Calculated properties

At the DFT (r2SCAN) level, GeC5Si2 [Cm] (+1% uniaxial strain along [100]) shows an E_strained − E_unstrained of 1.716 meV per atom and a longitudinal stress in uniaxial tension (+) or compression (−) of 5.915 GPa.
According to SevenNet-0 (machine-learned potential), ZnCd3Se2Te2 [No. 156] (-3% [0001] uniaxial strain) has an E_strained − E_unstrained of 3.825 meV per atom and a longitudinal stress in uniaxial tension (+) or compression (−) of -1.253 GPa.
According to SevenNet-0 (machine-learned potential), PtNi [No. 166] ((0001)-plane biaxial strain: +2%) has an E_strained − E_unstrained of 13.55 meV per atom and an average in-plane stress (σxx + σyy)/2 (tensile > 0) of 7.522 GPa.
According to DFT-PBEsol, Co3RhRu4 [No. 25] ((001)-plane biaxial strain: +2%) (remark: doubtful) has an E_strained − E_unstrained of 16.13 meV per atom.
According to PET-OMat-S (machine-learned potential), potassium tetrafluoropalladate(II) [No. 139] ((001)-plane biaxial strain: -3%) has an E_strained − E_unstrained of 8.733 meV per atom and an average in-plane stress (σxx + σyy)/2 (tensile > 0) of -2.804 GPa.
At the SevenNet-l3i5+D3(BJ) (machine-learned potential) level, NaVO2 [R-3m] (+1.5% biaxial strain in the (001) plane) (remark: not the ground state) shows an E_strained − E_unstrained of 3.398 meV per atom and an average in-plane stress (σxx + σyy)/2 (tensile > 0) of 3.337 GPa.
According to PBE+D3(BJ), Bi2Sb2Se3Te3 [No. 160] ((0001)-plane biaxial strain: +2%, cell clamped out of plane) has an E_strained − E_unstrained of 7.475 meV per atom and an average in-plane stress (σxx + σyy)/2 (tensile > 0) of 1.942 GPa.
At the DFT-PBE level, Ba2ZrTiO6 [P4/mmm] (+2.4% biaxial strain in the (001) plane, other dimensions held) (remark: doubtful: it includes the strain energy of another functional's geometry) shows an E_strained − E_unstrained of -8.888 meV per atom.
According to DFT-PBEsol, a freestanding sheet of thallium thiogallate (biaxial strain ε∥ = +1%) has an E_strained − E_unstrained of 1.287 meV per atom and a mean in-plane stress (σxx + σyy)/2 (negative in compression) of 0.788 N/m.
At the MACE-MPA-0 (machine-learned potential) level, ordered In0.5Ga0.5N [No. 156] (+3% strain along [11-20], no Poisson relaxation) shows an E_strained − E_unstrained of 7.414 meV per atom and a longitudinal stress in uniaxial tension (+) or compression (−) of 5.664 GPa.
According to DFT (LDA), bismuth monotelluride [No. 164] ((0001)-plane biaxial strain: +1.2%) has an E_strained − E_unstrained of 2.079 meV per atom and an average in-plane stress (σxx + σyy)/2 (tensile > 0) of 0.828 GPa.
At the DFT-PBE level, β-carborundum ((111)-plane biaxial strain: -1%) shows an E_strained − E_unstrained of 4.024 meV per atom and an average in-plane stress (σxx + σyy)/2 (tensile > 0) of -6.003 GPa.
At the MACE-MPA-0 (machine-learned potential) level, TaTiSi4 [No. 12] ((001)-plane biaxial strain: +0.5%) shows an E_strained − E_unstrained of 0.585 meV per atom and an average in-plane stress (σxx + σyy)/2 (tensile > 0) of 1.286 GPa.
According to PET-MAD-S 1.6 (machine-learned potential), Sc4N3F3 [No. 5] (+2% strain along [100], no Poisson relaxation) has an E_strained − E_unstrained of 3.342 meV per atom and a longitudinal stress in uniaxial tension (+) or compression (−) of 4.101 GPa.
According to rev-vdW-DF2, MoWS2Se2 [No. 187] (-0.5% [1-100] uniaxial strain) has an E_strained − E_unstrained of 0.334 meV per atom and a longitudinal stress in uniaxial tension (+) or compression (−) of -1.002 GPa.
At the GFN1-xTB (tight binding) level, Ni3CoSi8 [No. 47] ((001)-plane biaxial strain: +2%) shows an E_strained − E_unstrained of 4.981 meV per atom and an average in-plane stress (σxx + σyy)/2 (tensile > 0) of 2.546 GPa.
At the PET-OMat-S (machine-learned potential) level, lead zirconate titanate 50/50 [No. 38] (+1% [010] uniaxial strain) shows an E_strained − E_unstrained of 0.576 meV per atom and a longitudinal stress in uniaxial tension (+) or compression (−) of 1.304 GPa.
According to DFT (LDA), Pb3S2Se [No. 164] ((0001)-plane biaxial strain: +0.8%) has an E_strained − E_unstrained of 0.767 meV per atom and an average in-plane stress (σxx + σyy)/2 (tensile > 0) of 0.638 GPa.
According to rigid-ion Morse (force field), TiMgGeO5 [No. 38] ((100)-plane biaxial strain: +3%) has an E_strained − E_unstrained of 21.30 meV per atom and an average in-plane stress (σxx + σyy)/2 (tensile > 0) of 9.592 GPa.
At the rigid-ion Morse (force field) level, GeSi2O6 [No. 5] (+1% [010] uniaxial strain) shows an E_strained − E_unstrained of 0.267 meV per atom and a longitudinal stress in uniaxial tension (+) or compression (−) of 0.620 GPa.
According to SevenNet-0 (machine-learned potential), a freestanding sheet of ordered W0.5Mo0.5S2 (uniaxial ΔL/L0 = +1% along the in-plane direction orthogonal to a shortest lattice vector) has an E_strained − E_unstrained of 0.759 meV per atom and an in-plane uniaxial stress (+ tensile, − compressive) of 0.825 N/m.
At the non-SCC DFTB (tight binding) level, silicon(IV) oxide [No. 141] (-0.8% [100] uniaxial strain) shows an E_strained − E_unstrained of 0.872 meV per atom and a longitudinal stress in uniaxial tension (+) or compression (−) of -4.283 GPa.
According to DFT-PBE, InAlP2 [P-4m2] (+1.6% biaxial strain in the (001) plane) has an E_strained − E_unstrained of 3.621 meV per atom and an average in-plane stress (σxx + σyy)/2 (tensile > 0) of 1.605 GPa.
At the PET-OMAD-S (machine-learned potential) level, Co6MgGe6 [No. 191] ((0001)-plane biaxial strain: +1.5%) shows an E_strained − E_unstrained of 5.805 meV per atom and an average in-plane stress (σxx + σyy)/2 (tensile > 0) of 4.756 GPa.
According to MACE-MPA-0 (machine-learned potential), ordered Ga0.5Al1.5O3 [No. 146] ((0001)-plane biaxial strain: +1.5%, cell clamped out of plane) has an E_strained − E_unstrained of 7.177 meV per atom and an average in-plane stress (σxx + σyy)/2 (tensile > 0) of 8.234 GPa.
According to EAM (force field), Ni3Co3Fe2 [No. 69] (-3% [010] uniaxial strain) has an E_strained − E_unstrained of 1.725 meV per atom and a longitudinal stress in uniaxial tension (+) or compression (−) of -1.424 GPa.
At the MACE-MPA-0 (machine-learned potential) level, Sn2InCuO6 [No. 25] (-2.4% [001] uniaxial strain) shows an E_strained − E_unstrained of 2.203 meV per atom and a longitudinal stress in uniaxial tension (+) or compression (−) of -1.977 GPa.
According to DFT (r2SCAN), ordered W0.5Mo1.5N [No. 8] ((001)-plane biaxial strain: -4.5%, cell clamped out of plane) (remark: doubtful) has an E_strained − E_unstrained of 127.1 meV per atom.
At the PBE+D3 level, ordered In0.5Al0.5Sb [No. 160] (+4.5% [11-20]/[0001] shear strain) shows an E_strained − E_unstrained of 4.515 meV per atom and a τ of 0.983 GPa.
According to DFT-PBE, ordered Si0.5Sn0.5 [No. 8] ((001)-plane biaxial strain: +2%) has an E_strained − E_unstrained of 7.235 meV per atom and an average in-plane stress (σxx + σyy)/2 (tensile > 0) of 1.981 GPa.
According to rigid-ion Morse (force field), scandium(III) oxide [No. 167] (-3% [1-100] uniaxial strain) has an E_strained − E_unstrained of 8.369 meV per atom and a longitudinal stress in uniaxial tension (+) or compression (−) of -7.583 GPa.
At the PET-OMat-S (machine-learned potential) level, rock-salt tin monotelluride ((0001)-plane biaxial strain: +1.5%) shows an E_strained − E_unstrained of 0.964 meV per atom and an average in-plane stress (σxx + σyy)/2 (tensile > 0) of 0.626 GPa.